Calculated properties

| Formula | System | Functional | Result |
|---|---|---|---|
| the transition state of the gas-phase reaction Ru(cyclo[CHCHCHCHN])(EtCp) + Si(OH)3(Si(OH)3) → Ru(cyclo[CHCHCHCHN])(Si(OH)3) + Si(OH)3(cyclo[C(CH2CH3)CHCHCHCH]) | singlet path, step 1 of 2; second reactant: a molecular model of an oxygen vacancy, which is an Si-Si bond; surface modeled: silica | ωB97X-D3(BJ) | d(Ru–C) for the bond broken by the reaction 2.10 angstrom; ruthenium-carbon bond order from Mayer analysis for the bond that the reaction breaks 2.79; length of the silicon–silicon bond that breaks during the reaction 2.46 angstrom; Mayer BO for the Si-Si bond that undergoes cleavage 0.68; separation of the ruthenium and silicon atoms between which the reaction forms a bond 2.80 angstrom; Ru–Si Mayer BO (bond made in the reaction) 0.35 |
| gas-phase ligand-exchange reaction RuOF4 + Al(C2H5)3 → RuO(C2H5)F3 + Al(C2H5)2F | - | ωB97X-D3(BJ) | new Ru–C bond length in the first product 2.04 angstrom; Mayer's bond order for the new ruthenium-carbon bond in the first-listed product 0.95; q_Hirshfeld(Ru) in product 1 0.87 e; length of the newly formed Al–F bond in the second product 1.67 angstrom; Mayer bond index for the Al-F bond formed in the second product 1.06; Hirshfeld partial charge q(Al) in the second product 0.63 e |